Within r²SCAN+rVV10, Bi2OF4 (space group C2/c) is found to have a vib. free energy (50 K) of 42 meV per atom, a vib. free energy (100 K) of 39 meV per atom, a vib. free energy (200 K) of 23 meV per atom, a vib. free energy (298 K) of -3 meV per atom, a vib. free energy (600 K) of -121 meV per atom and a vib. free energy (1000 K) of -337 meV per atom.
Within PBEsol with spin–orbit coupling, NiSb3 (space group Im-3) is found to have a (1/ρ)(dρ/dT) at 300 K of 0.35 % per K, an electrical resistivity at 77 K of 7.6 uOhm cm, a ρ_wire (8 nm, 300 K, best of three axes) of 56 uOhm cm, a current-weighted MFP at 300 K of 5.0 nm, a Drude relaxation time at 300 K of 9.2 fs and an electronic heat conductivity λe at 300 K by the Wiedemann–Franz–Lorenz law of 18 W/(m K).
Within PBEsol with spin–orbit coupling, Li2PtIn (space group F-43m, no. 216) is found to have a superconducting critical temperature Tc at μ* = 0.10 of 0.33 K and a superconducting critical temperature Tc at μ* = 0.16 of 0.00 K.
Within r2SCAN meta-GGA, La3YO6 (space group R-3, no. 148) is found to have a Fröhlich α (electrons) of 2.15, an electron-polaron binding energy Eb of 147 meV, a polaron mass for electrons of 0.93 m₀ and an average LO phonon energy of 66 meV.